Compound & Space group & Theory & Remark & Mixing energy relative to RbCdYBr6 and RbCdYCl6 in the P312 structure [meV per atom] \\
\hline
RbCdYBrCl5 & P1, No. 1 & LAK & doubtful: it includes the strain energy of another functional's geometry & -1.477 \\